Computed values

Ca-Hg compound CaHg5 (space group #216) by DFT (PBE) (remark: doubtful) → density of states at the Fermi level 0.588 states/eV per atom
manganese cobalt antimonide MnCoSb4 (space group #10) by DFT (PBEsol) → density of states at the Fermi level 0.436 states/eV per atom, spin polarisation in the vicinity of the Fermi level -33.66 %, highest spin moment of any atom 2.091 μ_B
GeSe (space group P63/mmc) by DFT-LDA → density of states at the Fermi level 0.187 states/eV per atom, mean magnitude of the group velocity on the Fermi surface 6.739 10⁵ m/s, energy relative to the rock-salt phase 81.91 meV/atom
copper gallium titanium sulfide CuGaTi2S6 (space group #123) by PBEsol+U (remark: doubtful) → density of states at the Fermi level 0.392 states/eV per atom
HfSeTe (space group C2/m) by r2SCAN+rVV10 → density of states at the Fermi level 0.062 states/eV per atom
Pd-Bi-Sn compound Pd2BiSn (space group #187) by vdW-DF-cx → density of states at the Fermi level 0.419 states/eV per atom, mean magnitude of the group velocity on the Fermi surface 7.745 10⁵ m/s
Sn2CGe (space group #115), under 1.5 GPa pressure by DFT-LDA → density of states at the Fermi level 0.082 states/eV per atom
Pd-Au-Ag compound Pd2AuAg (space group #12), under 15 GPa pressure by r2SCAN+SOC → density of states at the Fermi level 0.490 states/eV per atom, mean magnitude of the group velocity on the Fermi surface 5.767 10⁵ m/s
CoNi2Si6 (space group Immm), +1.5% biaxial strain in the (001) plane, other dimensions held by DFT (PBEsol) → density of states at the Fermi level 0.157 states/eV per atom, average in-plane normal stress (+ tensile, − compressive) 5.434 GPa
Mn-Fe compound Mn2Fe3 (space group #12) by DFT (PBE) → density of states at the Fermi level 1.436 states/eV per atom, spin polarisation in the vicinity of the Fermi level 62.31 %, highest spin moment of any atom 2.097 μ_B
ZrTiH4 (space group C2/m) by TPSS → density of states at the Fermi level 0.299 states/eV per atom
Mg3Ag (space group P63/mmc) by PW91 (remark: doubtful: the k-mesh, or the interpolation on it, may be too coarse) → density of states at the Fermi level 0.279 states/eV per atom
calcium tantalum titanium oxide Ca2TaTiO6 (space group #225) by DFT (r2SCAN) → density of states at the Fermi level 0.207 states/eV per atom
VB (space group Fm-3m), -2.25% uniaxial strain along [110] by DFT (r2SCAN) → density of states at the Fermi level 0.227 states/eV per atom, mean magnitude of the group velocity on the Fermi surface 4.336 10⁵ m/s
palladium nickel germanide PdNiGe2 (space group #31) by LAK → density of states at the Fermi level 0.275 states/eV per atom
Pt-Bi compound PtBi4 (space group #125) by DFT (PBE) (remark: doubtful) → density of states at the Fermi level 0.463 states/eV per atom